Relaxed structures from a DFT study of an O vacancy near the interface of amorphous HfO2 on monolayer WS2

They can include metastable forms and reference structures, such as a clean host or a free molecule. Learned potentials proposed many of the starting structures, and made any amorphous part.

A periodic cell (H8Hf46O95S32W16, charge +1, net moment 1 μB), relaxed in r2SCAN+rVV10:
197
Lattice="12.6808 0 0 0 10.9819 0 0 0 19.6542" pbc="T T T"
S 7.559 1.429 1.43
S 1.262 1.413 1.499
S 4.421 1.419 1.513
S 10.767 1.401 1.548
S 2.841 4.149 1.523
S 9.202 4.136 1.517
S 12.361 4.139 1.507
S 6.011 4.153 1.503
S 1.276 6.887 1.486
S 4.42 6.921 1.517
S 7.606 6.915 1.486
S 10.778 6.871 1.475
S 12.387 9.646 1.465
S 2.866 9.661 1.491
S 6.023 9.674 1.522
S 9.204 9.694 1.522
W 1.28 8.723 3.039
W 10.831 8.701 3.027
W 2.836 0.5 3.073
W 6.033 0.528 3.075
W 12.389 0.458 3.063
W 9.073 0.571 3.07
W 1.26 3.235 3.087
W 4.43 3.246 3.077
W 7.592 3.219 3.059
W 10.781 3.246 3.091
W 2.851 5.984 3.071
W 6.023 5.997 3.056
W 9.182 5.988 3.052
W 12.363 5.981 3.054
W 4.439 8.75 3.071
W 7.603 8.738 3.054
S 1.247 1.395 4.637
S 4.426 1.414 4.639
S 10.748 1.384 4.635
S 2.858 4.162 4.647
S 6.025 4.171 4.622
S 9.177 4.164 4.634
S 12.364 4.173 4.641
S 1.273 6.901 4.621
S 4.446 6.91 4.624
S 7.609 6.916 4.615
S 10.767 6.893 4.604
S 2.848 9.641 4.628
S 9.217 9.645 4.563
S 12.39 9.611 4.595
S 6.032 9.658 4.639
S 7.554 1.45 4.7
H 8.958 10.129 6.677
H 11.363 7.486 6.835
H 8.925 3.414 7.115
O 2.487 2.099 7.24
O 11.889 10.721 7.277
O 12.006 2.624 7.359
H 6.271 5.458 7.39
O 12.176 7.572 7.354
O 9.126 10.772 7.381
Hf 10.675 1.23 7.487
O 1.585 4.801 7.611
O 6.683 6.322 7.561
O 3.632 6.646 7.673
O 5.321 3.905 7.813
O 4.306 9.833 7.835
O 8.891 2.869 7.923
O 1.902 9.826 7.978
Hf 3.099 0.575 8.316
O 5.17 1.13 8.289
Hf 1.005 2.895 8.317
Hf 3.582 4.745 8.274
O 11.026 5.061 8.321
Hf 12.645 9.341 8.39
Hf 0.119 5.884 8.546
O 7.558 8.984 8.523
Hf 3.245 8.266 8.635
Hf 6.585 2.626 8.659
Hf 5.979 10.233 8.851
O 1.298 7.559 9.095
O 7.493 0.696 9.292
O 1.023 1.162 9.297
Hf 7.199 7.04 9.258
O 10.414 0.774 9.422
O 9.122 6.486 9.408
O 10.713 8.875 9.431
Hf 9.103 10.076 9.416
Hf 9.61 4.456 9.547
O 2.979 3.217 9.603
O 7.472 4.462 9.58
O 5.291 8.106 9.588
O 0.591 4.302 9.886
O 3.71 5.561 10.186
O 3.144 0.219 10.331
O 0.442 9.746 10.36
O 5.963 2.575 10.548
O 11.101 3.229 10.525
O 12.202 6.582 10.465
O 3.054 8.338 10.783
O 5.77 10.585 10.797
Hf 10.22 7.379 10.946
O 8.456 8.55 10.899
O 8.527 2.684 11.045
O 6.507 6.248 11.129
Hf 1.149 0.56 11.169
Hf 0.881 7.996 11.184
Hf 10.284 1.623 11.285
Hf 4.631 7.003 11.275
Hf 7.098 1.077 11.431
Hf 2.979 4.003 11.448
O 10.238 5.362 11.353
O 8.884 10.945 11.361
Hf 6.884 4.191 11.57
Hf 12.191 4.7 11.58
Hf 4.015 10.201 11.843
O 1.517 5.411 12.002
O 1.806 2.312 12.109
O 11.647 8.332 12.129
O 12.005 0.798 12.18
O 4.913 4.224 12.315
O 5.195 8.613 12.538
O 2.045 10.268 12.508
Hf 8.248 9.303 12.792
O 4.489 0.623 13.091
O 6.856 2.442 13.105
O 8.245 4.68 13.098
O 3.766 6.502 13.108
O 9.314 7.401 13.059
O 1.532 7.898 13.082
O 7.103 10.88 13.201
O 9.792 1.775 13.314
O 12.282 3.535 13.311
O 12.155 6.124 13.55
O 2.788 4.035 13.719
O 9.906 9.817 13.656
Hf 1.781 6.092 13.968
Hf 11.149 0.411 14.093
Hf 1.331 2.606 14.118
Hf 11.125 8.012 14.071
O 6.083 5.963 14.198
Hf 8.49 3.003 14.327
Hf 4.973 7.699 14.337
Hf 4.651 4.5 14.424
O 7.194 8.327 14.438
Hf 1.601 9.517 14.38
O 12.291 9.725 14.439
Hf 5.867 0.917 14.45
Hf 8.114 6.309 14.452
O 1.765 0.597 14.713
O 3.488 8.992 14.927
Hf 11.55 4.737 14.972
O 4.75 2.538 15.146
O 10.188 6.263 15.22
O 12.396 1.728 15.319
O 0.899 4.55 15.258
O 3.444 5.954 15.44
O 0.894 7.48 15.422
O 7.501 1.767 15.616
O 10.219 3.287 15.561
O 7.921 4.566 15.567
O 5.642 10.31 15.682
O 10.144 0.51 15.812
O 10.41 8.615 16.055
O 2.169 2.65 16.172
O 5.25 7.739 16.372
O 7.933 6.966 16.527
O 5.317 4.579 16.567
Hf 7.008 8.823 16.561
O 1.671 9.762 16.618
Hf 1.209 0.809 16.708
Hf 3.938 9.652 16.866
Hf 11.041 2.02 16.997
O 11.834 5.152 16.984
Hf 4.176 2.516 17.099
O 8.094 10.382 17.196
O 3.258 0.618 17.333
Hf 1.191 4.182 17.253
Hf 10.434 6.862 17.269
Hf 1.125 7.865 17.331
Hf 7.252 5.064 17.379
Hf 3.928 6.067 17.43
Hf 10.195 10.157 17.371
O 12.041 0.105 17.462
Hf 7.633 1.479 17.594
O 0.163 2.554 17.84
O 1.804 6.033 17.776
O 3.188 8.04 17.843
O 5.698 1.581 17.926
O 3.219 4.08 17.986
O 7.816 3.366 18.105
O 12.016 7.767 18.075
O 5.657 9.383 18.141
O 9.668 1.219 18.197
O 9.146 5.62 18.328
O 9.435 8.417 18.377
O 5.746 6.07 18.54
H 5.886 10.072 18.778
H 9.432 4.929 18.945
H 5.905 6.68 19.272
H 9.253 8.342 19.322

A periodic cell (H8Hf46O95S32W16, charge +2), relaxed in r2SCAN+rVV10:
197
Lattice="12.6808 0 0 0 10.9819 0 0 0 19.6542" pbc="T T T"
S 1.251 1.427 1.51
S 4.41 1.43 1.516
S 7.579 1.427 1.5
S 10.767 1.435 1.53
S 2.831 4.163 1.53
S 5.997 4.164 1.508
S 9.187 4.154 1.524
S 12.356 4.161 1.511
S 1.261 6.907 1.492
S 4.404 6.927 1.522
S 7.587 6.92 1.494
S 10.766 6.895 1.488
S 2.846 9.675 1.498
S 5.997 9.676 1.528
S 9.167 9.69 1.512
S 12.356 9.669 1.471
W 1.257 8.742 3.044
W 10.776 8.739 3.03
W 2.83 0.512 3.08
W 5.998 0.517 3.082
W 9.164 0.522 3.072
W 12.351 0.497 3.069
W 1.25 3.25 3.093
W 4.421 3.255 3.085
W 7.585 3.256 3.068
W 10.773 3.264 3.092
W 2.836 5.999 3.079
W 6.005 6.004 3.065
W 9.171 6.002 3.058
W 12.357 6 3.06
W 7.58 8.744 3.062
W 4.417 8.753 3.079
S 1.234 1.408 4.64
S 7.58 1.434 4.644
S 10.75 1.415 4.641
S 6.011 4.181 4.634
S 9.169 4.181 4.638
S 12.354 4.192 4.647
S 1.256 6.922 4.628
S 4.428 6.918 4.636
S 7.591 6.92 4.623
S 10.755 6.918 4.602
S 9.185 9.636 4.585
S 12.355 9.633 4.596
S 2.825 9.655 4.634
S 6.008 9.662 4.647
S 4.414 1.424 4.651
S 2.845 4.174 4.654
H 8.97 10.126 6.709
H 11.299 7.482 6.916
H 8.951 3.419 7.127
O 2.486 2.087 7.22
O 12.019 2.616 7.329
O 11.876 10.71 7.266
H 6.277 5.452 7.408
O 12.156 7.568 7.354
O 9.122 10.798 7.385
Hf 10.684 1.231 7.535
O 1.592 4.801 7.6
O 6.696 6.319 7.552
O 3.635 6.648 7.665
O 5.325 3.905 7.806
O 4.31 9.834 7.826
O 8.905 2.855 7.921
O 1.903 9.828 7.964
Hf 3.102 0.574 8.313
O 5.177 1.128 8.279
Hf 1.011 2.894 8.305
Hf 3.588 4.747 8.276
O 11.026 5.056 8.311
Hf 12.646 9.339 8.389
Hf 0.121 5.879 8.546
O 7.566 8.987 8.517
Hf 3.246 8.268 8.628
Hf 6.587 2.625 8.668
Hf 5.982 10.231 8.852
O 1.296 7.563 9.082
O 7.498 0.696 9.297
O 1.018 1.162 9.287
Hf 7.205 7.042 9.255
O 10.436 0.757 9.448
O 9.127 6.486 9.408
O 10.712 8.871 9.427
Hf 9.104 10.073 9.431
O 2.978 3.21 9.591
O 7.479 4.456 9.575
Hf 9.615 4.457 9.551
O 5.296 8.108 9.581
O 0.587 4.298 9.873
O 3.717 5.552 10.184
O 3.142 0.215 10.324
O 0.44 9.746 10.352
O 5.962 2.575 10.549
O 11.103 3.224 10.521
O 12.21 6.579 10.465
O 3.056 8.334 10.773
O 5.77 10.586 10.795
Hf 10.226 7.376 10.949
O 8.46 8.549 10.899
O 8.529 2.683 11.052
O 6.509 6.246 11.12
Hf 1.147 0.559 11.162
Hf 0.884 7.998 11.179
Hf 10.287 1.627 11.302
Hf 4.633 7.002 11.268
Hf 7.1 1.075 11.433
Hf 2.991 3.988 11.446
O 10.245 5.358 11.351
O 8.889 10.945 11.368
Hf 6.889 4.191 11.569
Hf 12.199 4.693 11.578
Hf 4.015 10.199 11.838
O 1.527 5.388 11.998
O 1.811 2.305 12.103
O 11.653 8.332 12.128
O 12.009 0.794 12.188
O 4.921 4.219 12.316
O 5.191 8.609 12.535
O 2.042 10.26 12.498
Hf 8.256 9.302 12.794
O 4.484 0.626 13.084
O 6.857 2.442 13.105
O 8.249 4.682 13.097
O 3.771 6.493 13.101
O 9.322 7.398 13.058
O 1.536 7.887 13.075
O 7.102 10.875 13.198
O 9.794 1.769 13.323
O 12.284 3.521 13.307
O 12.16 6.11 13.537
O 2.799 4.021 13.717
O 9.91 9.81 13.669
Hf 1.786 6.08 13.958
Hf 11.154 0.404 14.098
Hf 1.338 2.595 14.113
Hf 11.139 8.004 14.07
O 6.09 5.957 14.202
Hf 8.495 3.007 14.32
Hf 4.974 7.688 14.331
Hf 5.864 0.915 14.44
Hf 4.658 4.49 14.423
O 7.196 8.326 14.433
Hf 1.604 9.509 14.37
O 12.297 9.72 14.44
Hf 8.121 6.31 14.453
O 1.772 0.588 14.71
O 3.489 8.979 14.921
Hf 11.556 4.726 14.964
O 4.758 2.533 15.157
O 10.2 6.259 15.22
O 12.403 1.719 15.326
O 0.905 4.536 15.25
O 3.45 5.944 15.436
O 0.885 7.464 15.413
O 7.502 1.768 15.604
O 10.223 3.28 15.561
O 7.933 4.567 15.571
O 5.64 10.313 15.677
O 10.144 0.51 15.82
O 10.443 8.608 16.068
O 2.179 2.637 16.172
O 5.25 7.74 16.372
O 7.931 6.974 16.53
Hf 7.002 8.83 16.544
O 5.327 4.575 16.577
O 1.675 9.75 16.613
Hf 1.215 0.797 16.706
Hf 3.934 9.637 16.858
Hf 11.051 2.018 16.998
O 11.84 5.127 16.983
Hf 4.186 2.495 17.107
Hf 1.2 4.166 17.244
O 8.096 10.374 17.217
O 3.263 0.606 17.343
Hf 10.459 6.85 17.267
Hf 1.135 7.847 17.319
Hf 7.253 5.069 17.375
Hf 3.934 6.052 17.423
Hf 10.2 10.152 17.368
O 12.044 0.099 17.471
Hf 7.65 1.487 17.567
O 1.816 6.015 17.773
O 3.192 8.028 17.846
O 5.718 1.558 17.944
O 0.174 2.543 17.85
O 3.231 4.061 17.993
O 7.809 3.371 18.119
O 12.045 7.723 18.097
O 5.654 9.399 18.141
O 9.671 1.23 18.206
O 9.155 5.622 18.332
O 9.48 8.408 18.391
O 5.749 6.084 18.547
H 5.881 10.177 18.666
H 9.447 4.891 18.894
H 5.914 6.775 19.2
H 9.204 8.279 19.302

A periodic cell (H8Hf46O95S32W16), relaxed in r2SCAN+rVV10:
197
Lattice="12.6808 0 0 0 10.9819 0 0 0 19.6542" pbc="T T T"
S 7.532 1.396 1.282
S 1.225 1.407 1.483
S 4.395 1.408 1.498
S 10.722 1.389 1.547
S 2.807 4.138 1.504
S 6 4.139 1.495
S 9.152 4.131 1.512
S 12.317 4.13 1.498
S 1.234 6.877 1.474
S 4.381 6.909 1.486
S 7.577 6.926 1.465
S 10.742 6.872 1.459
S 12.351 9.639 1.454
S 2.823 9.651 1.47
S 5.981 9.684 1.511
S 9.174 9.71 1.511
W 6.075 0.569 3.048
W 8.967 0.614 3.05
W 7.566 3.095 3.038
W 5.999 6.016 3.032
W 9.14 6.012 3.039
W 12.322 5.972 3.043
W 1.244 8.715 3.026
W 4.383 8.734 3.048
W 7.568 8.742 3.033
W 10.799 8.7 3.018
W 12.361 0.447 3.054
W 2.795 0.482 3.054
W 1.224 3.229 3.073
W 4.4 3.238 3.055
W 10.74 3.238 3.083
W 2.82 5.974 3.051
S 9.172 9.671 4.537
S 1.219 1.391 4.626
S 4.407 1.402 4.607
S 10.698 1.367 4.626
S 2.832 4.153 4.629
S 6.014 4.158 4.583
S 9.115 4.154 4.612
S 12.323 4.163 4.629
S 1.239 6.889 4.603
S 4.413 6.9 4.607
S 7.57 6.931 4.597
S 10.73 6.894 4.602
S 2.812 9.631 4.612
S 12.357 9.603 4.586
S 5.991 9.672 4.604
S 7.518 1.436 4.792
H 8.947 10.129 6.661
H 11.436 7.49 6.769
H 8.919 3.406 7.105
O 2.498 2.105 7.257
O 11.919 10.735 7.293
O 12.007 2.627 7.383
H 6.284 5.467 7.366
O 12.205 7.577 7.354
O 9.158 10.736 7.386
Hf 10.679 1.228 7.455
O 1.596 4.801 7.622
O 6.69 6.325 7.572
O 3.644 6.645 7.69
O 5.332 3.904 7.826
O 4.318 9.833 7.847
O 8.9 2.883 7.93
O 1.917 9.827 7.996
Hf 3.111 0.578 8.325
O 5.177 1.132 8.306
Hf 1.011 2.896 8.324
Hf 3.594 4.743 8.279
O 11.042 5.065 8.33
Hf 12.658 9.344 8.395
Hf 0.133 5.889 8.547
O 7.567 8.981 8.533
Hf 3.259 8.267 8.648
Hf 6.6 2.625 8.657
Hf 5.992 10.235 8.856
O 1.313 7.557 9.11
O 7.505 0.694 9.291
O 1.043 1.167 9.311
Hf 7.21 7.038 9.266
O 10.411 0.785 9.408
O 9.135 6.486 9.412
O 10.73 8.877 9.441
Hf 9.117 10.077 9.412
Hf 9.622 4.454 9.546
O 2.994 3.222 9.617
O 7.484 4.466 9.59
O 5.303 8.105 9.6
O 0.606 4.305 9.897
O 3.724 5.566 10.195
O 3.162 0.221 10.343
O 0.46 9.747 10.37
O 11.113 3.233 10.531
O 12.212 6.583 10.469
O 5.981 2.574 10.553
O 3.069 8.339 10.797
O 5.787 10.584 10.804
Hf 10.231 7.381 10.949
O 8.468 8.549 10.904
O 8.54 2.681 11.047
O 6.522 6.247 11.141
Hf 1.168 0.561 11.179
Hf 0.893 7.994 11.193
Hf 10.294 1.62 11.278
Hf 4.646 7.004 11.287
Hf 7.111 1.077 11.439
O 10.249 5.363 11.358
O 8.895 10.946 11.361
Hf 2.988 4.013 11.456
Hf 6.9 4.188 11.579
Hf 12.201 4.705 11.583
Hf 4.034 10.205 11.857
O 1.527 5.426 12.009
O 1.821 2.316 12.12
O 11.659 8.331 12.133
O 12.018 0.802 12.176
O 4.924 4.225 12.321
O 5.217 8.617 12.546
O 2.066 10.275 12.521
Hf 8.257 9.302 12.797
O 4.518 0.619 13.107
O 6.873 2.437 13.117
O 8.258 4.67 13.108
O 3.778 6.511 13.119
O 9.325 7.401 13.061
O 1.544 7.907 13.092
O 7.122 10.881 13.213
O 9.806 1.778 13.315
O 12.297 3.547 13.317
O 12.168 6.136 13.565
O 9.922 9.822 13.644
O 2.795 4.048 13.726
Hf 1.794 6.103 13.98
Hf 11.164 0.416 14.091
Hf 1.341 2.615 14.127
Hf 11.129 8.018 14.075
O 6.093 5.967 14.197
Hf 8.498 2.987 14.354
Hf 4.66 4.509 14.432
Hf 4.992 7.709 14.351
O 7.212 8.324 14.449
Hf 1.616 9.521 14.395
O 12.303 9.725 14.443
Hf 5.894 0.917 14.477
Hf 8.123 6.303 14.453
O 1.775 0.605 14.718
O 3.507 9.004 14.938
Hf 11.561 4.745 14.982
O 4.76 2.542 15.14
O 10.191 6.26 15.221
O 12.408 1.736 15.317
O 0.908 4.562 15.27
O 3.452 5.961 15.45
O 0.921 7.494 15.436
O 7.517 1.757 15.65
O 10.234 3.294 15.57
O 7.922 4.561 15.569
O 5.663 10.299 15.694
O 10.168 0.504 15.81
O 10.386 8.615 16.038
O 2.173 2.664 16.177
O 5.268 7.732 16.376
O 7.95 6.949 16.528
O 5.322 4.581 16.565
Hf 7.037 8.813 16.588
O 1.685 9.773 16.625
Hf 1.222 0.82 16.714
Hf 3.962 9.666 16.883
Hf 11.047 2.014 17.001
O 11.845 5.189 16.988
Hf 4.181 2.541 17.095
O 8.117 10.389 17.171
O 3.27 0.629 17.326
Hf 1.198 4.199 17.265
Hf 10.422 6.869 17.268
Hf 1.127 7.884 17.346
Hf 7.267 5.053 17.389
Hf 3.938 6.085 17.442
Hf 10.212 10.153 17.376
O 12.061 0.111 17.457
Hf 7.63 1.458 17.668
O 0.163 2.572 17.835
O 1.805 6.055 17.788
O 3.198 8.054 17.844
O 5.688 1.617 17.918
O 3.221 4.105 17.984
O 11.991 7.835 18.044
O 7.855 3.356 18.088
O 5.682 9.379 18.14
O 9.693 1.195 18.197
O 9.153 5.618 18.335
O 9.389 8.42 18.359
O 5.762 6.061 18.535
H 5.884 9.883 18.944
H 9.431 4.965 18.998
H 5.912 6.581 19.336
H 9.23 8.371 19.312

A periodic cell (H8Hf46O95S32W16, charge +2), relaxed in HSE06+D3(BJ):
197
Lattice="12.6808 0 0 0 10.9819 0 0 0 19.6542" pbc="T T T"
S 1.211 1.402 1.519
S 4.375 1.404 1.524
S 7.545 1.403 1.519
S 10.727 1.412 1.547
S 2.793 4.138 1.533
S 5.963 4.141 1.521
S 9.15 4.137 1.54
S 12.315 4.139 1.523
S 1.221 6.882 1.504
S 4.37 6.902 1.531
S 7.552 6.897 1.516
S 10.727 6.875 1.512
S 2.806 9.649 1.508
S 12.314 9.646 1.489
S 5.962 9.65 1.539
S 9.126 9.661 1.537
W 1.218 8.718 3.043
W 10.737 8.717 3.041
W 2.793 0.488 3.074
W 5.961 0.492 3.079
W 9.127 0.498 3.079
W 12.315 0.475 3.07
W 1.213 3.227 3.084
W 4.383 3.23 3.077
W 7.548 3.233 3.069
W 10.735 3.242 3.092
W 2.798 5.975 3.071
W 5.967 5.979 3.066
W 9.134 5.98 3.067
W 12.319 5.976 3.061
W 4.379 8.729 3.074
W 7.541 8.72 3.069
S 1.203 1.388 4.622
S 4.375 1.401 4.63
S 7.54 1.41 4.63
S 10.718 1.395 4.628
S 2.806 4.149 4.629
S 5.968 4.154 4.618
S 9.131 4.156 4.627
S 12.321 4.167 4.63
S 1.222 6.898 4.61
S 4.385 6.894 4.618
S 7.549 6.895 4.616
S 10.723 6.895 4.598
S 2.787 9.632 4.615
S 5.964 9.639 4.632
S 9.145 9.614 4.583
S 12.322 9.614 4.586
H 8.994 10.141 6.701
H 11.331 7.487 6.88
H 8.953 3.421 7.108
O 2.485 2.087 7.219
O 12.021 2.62 7.334
O 12.172 7.582 7.338
O 11.876 10.719 7.262
H 6.29 5.46 7.434
O 9.13 10.804 7.383
Hf 10.69 1.238 7.533
O 1.602 4.812 7.608
O 6.724 6.317 7.561
O 3.632 6.658 7.684
O 5.333 3.925 7.827
O 4.309 9.851 7.835
O 8.916 2.867 7.902
O 1.903 9.84 7.958
Hf 3.097 0.583 8.314
O 5.18 1.14 8.281
Hf 1.019 2.906 8.299
Hf 3.594 4.762 8.296
O 11.027 5.094 8.298
Hf 12.648 9.35 8.382
Hf 0.127 5.895 8.543
O 7.566 9.011 8.526
Hf 3.242 8.286 8.623
Hf 6.588 2.637 8.675
Hf 5.981 10.254 8.854
O 1.289 7.588 9.079
O 7.498 0.706 9.302
O 1.04 1.181 9.292
Hf 7.211 7.072 9.252
O 10.434 0.768 9.446
O 9.121 6.496 9.416
O 10.716 8.878 9.422
Hf 9.111 10.085 9.431
Hf 9.633 4.479 9.537
O 2.965 3.236 9.599
O 7.508 4.427 9.585
O 5.3 8.118 9.575
O 0.555 4.307 9.851
O 3.73 5.548 10.205
O 3.146 0.219 10.328
O 0.44 9.767 10.345
O 11.086 3.238 10.529
O 12.231 6.592 10.467
O 5.973 2.581 10.557
O 3.061 8.339 10.757
O 5.773 10.589 10.795
Hf 10.24 7.387 10.94
O 8.479 8.559 10.903
O 8.526 2.668 11.088
O 6.506 6.243 11.095
Hf 1.161 0.57 11.162
Hf 0.888 8.026 11.176
Hf 10.287 1.633 11.307
O 10.262 5.377 11.339
Hf 4.64 7.018 11.258
Hf 7.104 1.079 11.441
O 8.895 10.949 11.369
Hf 3.018 3.987 11.467
Hf 6.905 4.19 11.573
Hf 12.209 4.702 11.571
Hf 4.025 10.213 11.844
O 1.536 5.36 12.001
O 1.828 2.308 12.113
O 11.659 8.335 12.126
O 12.018 0.808 12.184
O 4.944 4.208 12.332
O 5.175 8.608 12.536
O 2.05 10.26 12.492
Hf 8.274 9.311 12.798
O 4.509 0.637 13.08
O 6.871 2.441 13.119
O 8.257 4.686 13.105
O 3.784 6.483 13.088
O 9.328 7.411 13.065
O 1.556 7.887 13.061
O 7.112 10.875 13.197
O 9.814 1.772 13.328
O 12.297 3.539 13.305
O 12.179 6.128 13.548
O 2.82 4.02 13.724
O 9.924 9.815 13.677
Hf 1.803 6.082 13.948
Hf 11.176 0.407 14.092
Hf 1.347 2.604 14.113
Hf 11.138 8.013 14.067
O 6.103 5.966 14.198
Hf 8.515 3.012 14.323
Hf 4.97 7.681 14.327
Hf 5.882 0.929 14.438
Hf 4.678 4.494 14.422
O 7.199 8.332 14.428
Hf 1.617 9.503 14.368
O 12.312 9.717 14.425
Hf 8.129 6.317 14.46
O 1.765 0.587 14.709
O 3.511 9.005 14.914
Hf 11.574 4.74 14.959
O 4.776 2.538 15.168
O 0.922 4.541 15.243
O 10.216 6.274 15.224
O 12.414 1.73 15.321
O 3.48 5.961 15.421
O 0.947 7.478 15.406
O 7.52 1.775 15.606
O 10.242 3.292 15.554
O 7.949 4.578 15.572
O 5.654 10.336 15.69
O 10.166 0.52 15.81
O 10.49 8.608 16.083
O 2.187 2.636 16.168
O 5.253 7.758 16.364
O 7.928 6.989 16.53
Hf 6.999 8.845 16.534
O 5.345 4.594 16.573
O 1.694 9.755 16.613
Hf 1.228 0.801 16.699
Hf 3.947 9.643 16.855
Hf 11.07 2.026 16.987
O 11.862 5.126 16.971
Hf 4.196 2.491 17.111
Hf 1.216 4.17 17.235
O 8.112 10.369 17.221
O 3.271 0.613 17.343
Hf 10.499 6.861 17.279
Hf 1.172 7.847 17.315
Hf 7.273 5.078 17.377
Hf 3.955 6.052 17.415
Hf 10.21 10.171 17.358
O 12.056 0.115 17.468
Hf 7.662 1.495 17.568
O 0.188 2.552 17.841
O 1.848 6.014 17.756
O 3.209 8.033 17.845
O 5.733 1.574 17.949
O 3.245 4.062 17.979
O 7.822 3.377 18.112
O 12.097 7.683 18.108
O 5.664 9.401 18.139
O 9.683 1.236 18.189
O 9.173 5.637 18.33
O 9.56 8.432 18.411
O 5.758 6.074 18.552
H 5.89 10.16 18.683
H 9.451 4.921 18.91
H 5.92 6.725 19.24
H 9.287 8.332 19.323

A periodic cell (H8Hf46O95S32W16), relaxed in HSE06+D3(BJ):
197
Lattice="12.6808 0 0 0 10.9819 0 0 0 19.6542" pbc="T T T"
S 1.263 1.424 1.492
S 4.428 1.419 1.515
S 7.6 1.417 1.51
S 10.784 1.428 1.532
S 12.372 4.146 1.502
S 2.846 4.155 1.524
S 6.016 4.156 1.514
S 9.201 4.151 1.521
S 1.274 6.907 1.498
S 4.423 6.921 1.53
S 7.601 6.908 1.503
S 10.784 6.896 1.491
S 2.863 9.666 1.503
S 6.017 9.664 1.53
S 9.19 9.676 1.527
S 12.377 9.664 1.482
W 9.19 5.994 3.049
W 12.373 5.988 3.049
W 1.274 8.739 3.041
W 10.796 8.734 3.031
W 2.837 0.511 3.067
W 6.017 0.506 3.073
W 9.183 0.512 3.069
W 12.378 0.5 3.06
W 1.265 3.234 3.072
W 4.435 3.245 3.07
W 7.603 3.247 3.06
W 10.789 3.257 3.078
W 2.849 5.992 3.066
W 6.02 5.993 3.06
W 4.436 8.747 3.072
W 7.597 8.733 3.058
S 1.255 1.408 4.622
S 4.428 1.416 4.622
S 7.597 1.425 4.622
S 10.774 1.41 4.619
S 2.855 4.163 4.622
S 6.022 4.168 4.611
S 9.188 4.173 4.614
S 12.374 4.178 4.619
S 1.269 6.914 4.604
S 4.438 6.909 4.614
S 7.608 6.908 4.605
S 10.777 6.908 4.581
S 9.202 9.628 4.569
S 12.377 9.636 4.58
S 2.842 9.655 4.611
S 6.025 9.653 4.626
H 9.011 10.112 6.691
H 11.296 7.431 6.931
O 2.48 2.035 7.25
H 8.995 3.404 7.159
O 11.88 10.658 7.284
O 12.042 2.572 7.364
O 12.145 7.515 7.372
O 9.136 10.776 7.372
H 6.29 5.427 7.459
Hf 10.708 1.194 7.555
O 1.59 4.763 7.646
O 6.723 6.286 7.577
O 3.629 6.612 7.678
O 5.32 3.881 7.828
O 4.295 9.796 7.846
O 8.934 2.815 7.924
O 1.895 9.777 7.979
Hf 3.084 0.521 8.34
O 5.16 1.091 8.286
Hf 3.587 4.724 8.318
Hf 1.032 2.855 8.355
O 10.998 5.009 8.36
Hf 12.642 9.287 8.419
O 7.551 8.976 8.508
Hf 0.096 5.823 8.588
Hf 3.239 8.226 8.649
Hf 6.579 2.592 8.686
Hf 5.965 10.212 8.868
O 1.281 7.521 9.085
O 7.485 0.671 9.278
O 1.05 1.117 9.322
Hf 7.196 7.045 9.279
O 10.697 8.836 9.429
Hf 9.092 10.051 9.424
O 10.444 0.719 9.455
O 9.096 6.424 9.458
O 2.956 3.204 9.62
O 7.484 4.373 9.594
Hf 9.609 4.403 9.624
O 5.291 8.079 9.59
O 0.546 4.251 9.905
O 3.713 5.525 10.209
O 3.163 0.171 10.348
O 0.436 9.707 10.375
O 12.204 6.538 10.48
O 5.948 2.534 10.555
O 11.095 3.187 10.613
O 3.055 8.283 10.771
O 5.783 10.553 10.804
O 8.448 8.529 10.877
Hf 10.216 7.344 10.955
O 8.541 2.632 11.064
O 6.486 6.208 11.101
Hf 1.174 0.52 11.211
Hf 0.88 7.949 11.199
Hf 10.292 1.56 11.341
Hf 4.617 6.975 11.309
O 8.866 10.916 11.337
O 10.264 5.339 11.395
Hf 7.092 1.056 11.456
Hf 2.972 3.973 11.496
Hf 6.855 4.151 11.589
Hf 12.201 4.659 11.653
Hf 4.038 10.186 11.888
O 1.518 5.379 12.003
O 1.803 2.289 12.131
O 11.643 8.251 12.146
O 12.037 0.759 12.206
O 4.906 4.211 12.334
O 5.215 8.586 12.522
O 2.07 10.22 12.508
Hf 8.265 9.287 12.785
O 9.286 7.39 13.018
O 4.561 0.631 13.069
O 6.872 2.425 13.085
O 8.209 4.675 13.069
O 3.777 6.513 13.146
O 1.536 7.859 13.054
O 7.138 10.862 13.206
O 9.825 1.699 13.331
O 12.333 3.592 13.408
O 9.959 9.824 13.541
O 2.808 4.008 13.728
O 12.212 6.157 13.722
Hf 1.807 6.056 14.01
Hf 11.201 0.353 14.137
Hf 11.058 7.952 14.072
Hf 1.339 2.588 14.171
O 6.056 5.942 14.216
Hf 8.556 3.02 14.308
Hf 8.087 6.286 14.436
Hf 5.026 7.71 14.356
O 7.197 8.304 14.42
Hf 1.619 9.426 14.407
Hf 5.917 0.895 14.473
Hf 4.668 4.46 14.48
O 12.271 9.592 14.541
O 1.732 0.526 14.685
O 3.567 9.066 14.863
O 4.796 2.49 15.189
Hf 11.611 4.793 15.231
O 10.048 6.2 15.177
O 12.459 1.737 15.358
O 0.982 4.553 15.371
O 1.322 7.511 15.404
O 10.221 3.297 15.484
O 7.865 4.541 15.545
O 3.479 5.855 15.483
O 7.551 1.787 15.571
O 5.715 10.296 15.685
O 10.229 0.507 15.831
O 10.019 8.701 15.906
O 2.249 2.568 16.168
O 5.252 7.787 16.387
O 7.883 6.95 16.522
O 5.334 4.527 16.606
O 12.019 6.42 16.599
Hf 7.068 8.896 16.594
Hf 1.302 0.709 16.709
O 1.663 9.649 16.66
Hf 3.905 9.49 16.867
Hf 11.188 2.067 17.016
Hf 4.246 2.414 17.147
O 11.93 3.957 17.242
Hf 10.219 7.12 17.159
O 8.112 10.485 17.166
O 3.357 0.508 17.313
Hf 1.279 3.977 17.332
Hf 0.876 7.699 17.292
Hf 7.242 5.063 17.362
Hf 10.316 10.179 17.391
O 12.129 0.219 17.501
Hf 7.76 1.521 17.54
Hf 3.856 5.981 17.465
O 3.082 7.9 17.827
O 1.705 5.894 17.895
O 11.692 8.495 17.927
O 5.82 1.543 17.963
O 7.858 3.41 18.143
O 3.308 3.984 18.053
O 9.748 1.221 18.217
O 9.205 5.646 18.248
O 5.66 9.441 18.155
O 9.089 8.528 18.327
O 5.708 6.066 18.55
H 5.836 10.311 18.532
H 9.574 4.88 18.692
H 5.873 6.807 19.137
H 9.007 8.418 19.275
